Crystal & Space group & System & Method & Remark & Result \\
\hline
non-crystalline In–Ga–Zn oxide with [In]:[Ga]:[Zn] = 10:1:1 & - & In atom (bonded to 5 O; to 6 O without the defect; 2.32 Å from the defect) at an O vacancy with one H 2.6 Å away (charge -1; as H on metal; the missing O was bonded to 3 In; the metals nearest to the vacant site are In at 1.9 Å, In at 2.2 Å, In at 2.3 Å, In at 2.9 Å and Zn at 3.2 Å) & r2SCAN meta-GGA & such values missed their lab check, which had only other elements; a learned potential made the glass; it may ionize in a larger cell; metals trap two of the electrons, and in HSE06 such forms are almost never as stable as charge +1 & ¹¹⁵In quadrupolar coupling constant C_Q -207 MHz; quadrupole asymmetry parameter η 0.46 \\
gas-phase dissociation Te(NH2)(NHtBu) → Te(NH2) + NHtBu & - & - & B2GP-PLYP-D3(BJ)//ωB97X-D3(BJ) & not checked against measurements & bond strength (BDE, 0 K) 2.15 eV \\
polar orthorhombic ZrO2 (space group Pca2_1) with 3.12% of the cations replaced by Ca and 3.12% by W & - & stress-free, one quasi-random Zr30CaWO64 cell, single domain, axis 1 the long one and 3 along the polarization as counted from fluorite & r²SCAN+rVV10 & not checked against measurements & d33 -2.8 pm/V; d31 -4.1 pm/V; d32 -2.9 pm/V; d15 -3.4 pm/V; d24 8.7 pm/V; clamped-film piezoelectric coefficient d33,f along c -4.89 pm/V \\
MgO (magnesium monoxide) & - & pair made of Li incorporated on the Mg sublattice and Na incorporated on the Mg sublattice, charge -1, spin 1/2, about Cs symmetry, nucleus: O with 5 Mg at 2.07 to 2.10 Å and 1 Li at 2.14 Å, 3.07 Å from the atom with the most spin, mean of 2 alike & DD-PBE0 on HSE06 geometries & HSE06, which gave the structure, may spread the hole too far & isotropic ¹⁷O hyperfine constant A_iso -1.97 MHz; ¹⁷O anisotropic hfi parameter (A∥ − a)/2 -3.01 MHz; quadrupolar coupling constant χ of oxygen-17 -0.59 MHz; site spin magnetisation (Voronoi-cell integration) 0.016 electrons \\
Ga2O3 model cluster Ga(OH)2(H2O)-OGa(OH)2(H2O) at the first transition state of its gallium–oxygen bond cleavage by H3PO4 in aqueous medium & - & 3 further explicit waters, etchant at 1 mol/L, a path on which the metal first binds the new group; at this point: Ga-O forms & B3LYP-D4/C-PCM & - & imaginary-mode frequency νi (magnitude) 82 1/cm; interatomic distance r(Ga-O) for the developing bond 2.452 angstrom; angle of the bond being formed to the leaving-group bond 75 ° \\
non-crystalline In–Ga–Zn oxide with [In]:[Ga]:[Zn] = 1:1:4 & - & O atom (bonded to 1 In and 2 Ga; 3.86 Å from the defect) at interstitial H (charge +1; as a hydroxyl; nearest metals Zn at 2.3 Å, Ga at 2.4 Å, Zn at 2.5 Å, Ga at 2.6 Å and Zn at 3.1 Å) & r2SCAN meta-GGA & such values missed their lab check; a learned potential made the glass; includes a lasting rearrangement of the glass & oxygen-17 quadrupolar coupling C_Q 4.61 MHz; quadrupole asymmetry parameter η 0.22 \\
non-crystalline In–Ga–Zn oxide with [In]:[Ga]:[Zn] = 1:2:1 & - & O atom (bonded to 2 Ga and 1 Zn; 3.76 Å from the defect) at interstitial H (charge -1; as a hydroxyl; nearest metals Ga at 2.4 Å, Zn at 2.6 Å, In at 3.0 Å, Ga at 3.1 Å and Ga at 3.5 Å) & r2SCAN meta-GGA & not checked against measurements; a learned potential made the glass; it may ionize in a larger cell; metals trap two of the electrons, and in HSE06 such forms are almost never as stable as charge +1; without the cell's charged background, about 0.2 eV higher per unit of positive charge; with the core hole its sign may differ & O 1s binding energy shift in the initial-state approximation, relative to the O mean in the pristine film 0.01 eV; initial-state O 1s core-level binding energy shift relative to the same atom in the defect-free structure 0.13 eV \\
S diffusion along the Σ11 (113)[1-10] symmetric tilt grain boundary in fcc Ag & - & - & RPBE & the same calculation in r2SCAN missed its lab check & energy of substitutional S above the most favourable S configuration there 0.00 eV; energy difference between the substitutional S–vacancy pair on Ag sites and the most stable state of S there 0.32 eV; E(S interstitial or interstitialcy) − E(most stable S state there) 0.37 eV \\
amorphous InGaZnO4 with 6.9 OH per nm² & - & band of the twist of CH2 bonded to C and N (mixed with the wag of CH2 bonded to C and N; the higher in wavenumber of 2 such; one mode per cell) at the reacting site before the step O-SiH2(NEt2)* + H2O → O-SiH2(OH)* + HNEt2 (earlier: SiH2(NEt2)2 binds at O-H and loses NEt2 as HNEt2), 1.2 nm² cell & rev-vdW-DF2 & such values missed their lab check in r2SCAN+rVV10; one small patch, and a learned potential made the glass & band position (harmonic approximation) 1316 1/cm \\
ClF3 on bare hex-La2O3(0001) & - & coverage 0.83 per nm², intact & r²SCAN+rVV10 & at best metastable, as a reacted form is lower in r2SCAN+rVV10 & adsorbate charge state from Bader charge analysis (net charge, electron gain negative) -0.53 e; vacuum level shift ΔE_vac due to adsorption 1.27 eV \\
α-cristobalite SiO2(101) with 4.9 single silanols per nm² & - & band of the O-H stretch of weakly hydrogen-bonded OH bonded to Si (the lower in wavenumber of 2 such; 4 modes per cell) at the reacting site before the step O-H* + MoOCl4 → O-MoOCl3* + HCl, 1.6 nm² cell & r²SCAN+rVV10 & such values missed their lab check in r2SCAN+rVV10; rough for a hydrogen-bonded group & Morse estimate of the anharmonic vibrational wave number 3498 1/cm \\
monoclinic HfO2 & P21/c & Si on Hf's site next to interstitial N, charge +2, spin 1/2, about C1 symmetry, nucleus: Si with 4 O at 1.64 to 1.85 Å and 1 N at 1.78 Å, part of the defect, 1.78 Å from the atom with the most spin & r²SCAN on HSE06 geometries & the isotropic part lacks core polarization & ²⁹Si Fermi contact term 27.9 MHz; ²⁹Si anisotropic HFCC A_aniso (A∥ = A_iso + 2A_aniso) -0.86 MHz \\
non-crystalline In–Ga–Zn oxide with [In]:[Ga]:[Zn] = 2:1:1 & - & Ga atom (with a share of the trapped electrons; neighbours O at 1.88, 1.91 and 2.06 Å; nearest metal In at 2.65 Å; 1.59 Å from the defect) at an O vacancy with one H 2.9 Å away (charge -1; as H on metal; the missing O was bonded to 2 In, 1 Ga and 1 Zn; the metals nearest to the vacant site are Ga at 1.6 Å, In at 1.9 Å, Zn at 2.3 Å, In at 2.3 Å and Zn at 3.0 Å) & r2SCAN meta-GGA & a learned potential made the glass; it may ionize in a larger cell; metals trap two of the electrons, and in HSE06 such forms are almost never as stable as charge +1 & change in s-orbital occupation in the atomic sphere relative to the same atom in the defect-free structure 0.13 \\
alpha-quartz germanium(IV) oxide & P3121 & pair made of N incorporated on the O sublattice and P incorporated on the Ge sublattice, charge 0, C1 symmetry, atom: the defect's N, with 1 P and 1 Ge as neighbours & r2SCAN meta-GGA & - & maximum eigenvalue of the atom's 3×3 on-site Hessian block (all other atoms frozen) 66.1 eV/Å²; on-site IFC (intermediate axis, other atoms fixed) 15.3 eV/Å²; self-force constant along the softest principal axis with the rest of the lattice frozen 4.76 eV/Å² \\
Si3N4 (trisilicon tetranitride) & P31c & α-Si3N4-type structure, in shear on (11-20) along [0001], other stresses relaxed & r2SCAN meta-GGA & the indices depend on the axes' setting, which may be turned 180° about c from the usual one & strain normal to the shear plane at 21% shear strain -0.2 %; strain normal to the shear plane at 24.5% shear strain 0.0 %; strain normal to the shear plane at 28% shear strain 0.4 %; strain normal to the shear plane at 29.8% shear strain 0.6 %; strain normal to the shear plane at 30.6% shear strain 1.3 %; strain normal to the shear plane at 31.5% shear strain 1.4 % \\
HCHO on F-precovered Ru(0001) (11.8 F/nm²) & - & 1.02 nm² cell & r²SCAN+rVV10//rev-vdW-DF2 & the same calculation in rev-vdW-DF2 missed its lab check on clean surfaces & adsorption energy ΔE_ads (exothermic negative) -1.28 eV; ΔE_ads relative to the clean surface (positive = weaker adsorption) 0.33 eV \\